Calculated properties

Within GLLB-SC, ScGaO3 (R3c) (-2% uniaxial strain along [0001]) (remark: doubtful) is found to have a hole mass (harmonic mean over directions) of 1.144 m_e.

monoclinic ordered AlP<sub>0.25</sub>As<sub>0.75</sub> (Pc, No. 7) was studied in GGA-PBEsol, where its mean distance from the Al site to its 4 nearest neighbours equals 2.437 Å.

trigonal Al<sub>3</sub>P<sub>2</sub>Sb (P3m1, No. 156) (at the lattice parameters of Ga<sub>3</sub>P<sub>2</sub>Sb) was studied in GGA-PBE, where its bulk modulus equals 67 GPa.

orthorhombic MgFeO<sub>2</sub> (Pmmm, No. 47) ((001) biaxial strain, ε = +1%) was studied in GGA-PBEsol, where its largest spin moment on one atom equals 3.375 μB.